Computed values

Within HSE06, MgRhSi2 (P21/m) is found to have an E_form of -0.57 eV atom⁻¹.
Within GGA-PBEsol, W₃CrO₁₂ (Cm, no. 8) (P = 5 GPa) (remark: doubtful) is found to have an average electron effective mass of 0.91 mₑ.
Within PET-OMAD-S (machine-learned potential), Ag3In4 (R-3m) is found to have a frequency of the lowest Γ-point optical mode (negative values denote imaginary frequencies) of 14.32 cm⁻¹.
Within r²SCAN, Ni₂Au₂Sn₃ (Amm2, no. 38) is found to have a volume of 19.1 A^3/atom.
Within r²SCAN, alpha-PbO2-type magnesium hydride (under uniaxial strain of -1.6% in the [010] direction) is found to have a directionally averaged hole effective mass (harmonic mean) of 1.114 mₑ, a strain energy E_s of 0.728 meV per atom and a uniaxial stress (+ tensile, − compressive) of -1.314 GPa.
Within BLYP, Ni₃Sn (Pmmn, no. 59) is found to have an average DOS within approximately ±0.2 eV of the Fermi level of 0.633 states/eV per atom.
Within MS-PBEl, Ti3In (I4/mmm) (remark: doubtful: it includes the strain energy of another functional's geometry) is found to have an E_form of -0.19 eV atom⁻¹.
Within PET-OMat-S (machine-learned potential), V₅W₂ (I4/mmm, no. 139) is found to have an E_form of -0.02 eV atom⁻¹.